AlYScN3 (space group P-3m1) / PET-OMAD-S (machine-learned potential) / cell volume per atom: 11 Å3/atom
Al2InP3 (space group P3m1), under 2 GPa / DFT (PBEsol) / cell volume per atom: 21 Å3/atom
Ag3Cu (space group I4/mmm) / EAM (force field) / cell volume per atom: 16 Å3/atom
AlGaS2 (space group P-6m2) / HSE06+D3 / cell volume per atom: 22 Å3/atom
ScSbO4 (space group Cmmm), +0.8% uniaxial strain along [010] / DFT (r2SCAN) / cell volume per atom: 12 Å3/atom
ZnSiN2 (space group R3m) / optB88-vdW / cell volume per atom: 11 Å3/atom
Ni5AuSn6 (space group R-3), at 12 GPa / hybrid DFT (HSE06) / cell volume per atom: 16 Å3/atom
Zr4P2SeS3 (space group Pm) / DFT-LDA / cell volume per atom: 20 Å3/atom